With HSE06 hybrid DFT, we obtain for LaYPt<sub>2</sub> in #38 (remark: doubtful: it includes the strain energy of another functional's geometry) a formation energy per atom of -1.33 eV per atom.

Calculations on W<sub>3</sub>PN<sub>2</sub> in #190 with GGA-PBEsol yield a formation energy per atom of -0.09 eV per atom.

Calculations on Mg<sub>3</sub>SeTe<sub>2</sub> in #9 with LAK (remark: doubtful: it includes the strain energy of another functional's geometry) yield a formation energy per atom of -1.11 eV per atom.

Calculations on RaCa2As2 in P-3m1 with SCAN (remark: doubtful: it includes the strain energy of another functional's geometry) yield a formation energy per atom of -1.30 eV per atom.

Calculations on Zr<sub>8</sub>N<sub>3</sub>O<sub>2</sub> in #12 with r2SCAN+D3(BJ)-ATM yield a formation energy per atom of -1.85 eV per atom.

With r2SCAN+D3(BJ), we obtain for TaMo<sub>2</sub>SeS<sub>5</sub> in #8 a formation energy per atom of -1.07 eV per atom.

Calculations on Mg<sub>4</sub>Hf<sub>3</sub>ZrNi<sub>8</sub> in #139 with r2SCAN meta-GGA yield a formation energy per atom of -0.27 eV per atom.

With SevenNet-0 (machine-learned potential), we obtain for RhSb<sub>3</sub>Se<sub>4</sub>S<sub>4</sub> in #12 (remark: doubtful: it includes the strain energy of another functional's geometry) a formation energy per atom of -0.21 eV per atom.

With AM05, we obtain for Ti<sub>3</sub>Si<sub>5</sub>C<sub>8</sub> in #156 (remark: doubtful: it includes the strain energy of another functional's geometry) a formation energy per atom of -0.09 eV per atom.

Calculations on Mg2MoWSe8 in P2 with PET-OMAD-S (machine-learned potential) yield a formation energy per atom of -0.44 eV per atom.

Calculations on CaCuO<sub>2</sub> in #65 with WC (remark: doubtful: it includes the strain energy of another functional's geometry) yield a formation energy per atom of -1.76 eV per atom.

With GGA-PBEsol, we obtain for AuAgS4 in P2/c (remark: doubtful: it relaxed to a cell whose proportions differ from the given one's by over 8%) a formation energy per atom of -0.05 eV per atom.

With MS-PBEl, we obtain for Zr<sub>2</sub>CoSi in #26 (remark: doubtful: it includes the strain energy of another functional's geometry) a formation energy per atom of -0.63 eV per atom.

With PET-OMat-S (machine-learned potential), we obtain for trigonal Cu2LaNi2Sc in P-3m1, No. 164 a formation energy per atom of -0.29 eV per atom.

With HSE06 hybrid DFT, we obtain for Na<sub>2</sub>Li<sub>2</sub>ZrS<sub>3</sub>O in #8 a formation energy per atom of -1.74 eV per atom.

With GGA-PBEsol, we obtain for Sc<sub>2</sub>HfB<sub>6</sub> in #191 a formation energy per atom of -0.97 eV per atom.

Calculations on Zr<sub>2</sub>BrCl<sub>3</sub>I<sub>4</sub> in #1 with PET-OMat-S+D3(BJ) (machine-learned potential) yield a formation energy per atom of -1.62 eV per atom.

With r2SCAN+SOC, we obtain for SrMg<sub>2</sub>Au in #63 a formation energy per atom of -0.52 eV per atom.

With r2SCAN+SOC, we obtain for HfAgCuIn in #216 (remark: doubtful: it includes the strain energy of another functional's geometry) a formation energy per atom of -0.09 eV per atom.

Calculations on Sc<sub>4</sub>GeAs<sub>2</sub>Se in #10 with r2SCAN meta-GGA yield a formation energy per atom of -1.53 eV per atom.

With HSE06 hybrid DFT, we obtain for CsAg<sub>3</sub>Se<sub>2</sub> in #12 a formation energy per atom of -0.54 eV per atom.

Calculations on RbNaCdO<sub>2</sub> in #15 with BEEF-vdW (remark: doubtful: it includes the strain energy of another functional's geometry) yield a formation energy per atom of -1.21 eV per atom.

Calculations on Co<sub>5</sub>RuGe<sub>2</sub>Si in #38 with HSE06 hybrid DFT (remark: doubtful: it relaxed to a cell whose proportions differ from the given one's by over 8%) yield a formation energy per atom of -0.26 eV per atom.

With MS0, we obtain for Sn<sub>2</sub>Si<sub>5</sub>C<sub>6</sub>Ge in #160 (remark: doubtful: it includes the strain energy of another functional's geometry) a formation energy per atom of 0.39 eV per atom.